{"formula": "trigonal Ni2In3", "sg": "P-3m1, no. 164", "case": "substitutional Ta impurity at the Ni site (Ta_Ni), 1 out of 12", "xc": "PET-OMat-S (machine-learned potential)", "substitution energy [eV]": 2.09}
{"formula": "Ti6CN5", "sg": "P-3m1", "case": "P substituting for N (site 3 of 3), 1 in 20", "xc": "HSE06 hybrid DFT", "substitution energy [eV]": 4.00}
{"formula": "monoclinic InMoO4F", "sg": "C2/m, no. 12", "case": "substitutional As impurity at the O site (As_O) (site 3 of 3), 1 out of 16", "xc": "DFT (PBEsol)", "substitution energy [eV]": 4.92}
{"formula": "trigonal W2TiSi2C5", "sg": "P3m1, no. 156", "case": "substitutional Al impurity at the Si site (Al_Si) (site 2 of 2), 1 out of 8", "xc": "r2SCAN meta-GGA", "substitution energy [eV]": -0.38}
{"formula": "Ti2TaAlC2", "sg": "P-3m1", "case": "P substituting for C (next to 3 Ta and 3 Ti), 1 in 16", "xc": "r2SCAN meta-GGA", "remark": "doubtful", "substitution energy [eV]": 1.97}
{"formula": "cubic Sr3MgO", "sg": "Pm-3m, no. 221", "case": "substitutional B impurity at the O site (B_O), 1 out of 8", "xc": "DFT (PBEsol)", "substitution energy [eV]": 7.75}
{"formula": "monoclinic arsenic triselenide", "sg": "C2/m, no. 12", "case": "substitutional Re impurity at the As site (Re_As) (6-fold site), 1 out of 12", "xc": "r²SCAN+rVV10", "substitution energy [eV]": 0.62}
{"formula": "tetragonal HgZnS2", "sg": "P-4m2, no. 115", "case": "substitutional In impurity at the Hg site (In_Hg), 1 out of 8", "xc": "DFT-LDA", "remark": "doubtful: it includes the strain energy of another functional's geometry", "substitution energy [eV]": 0.01}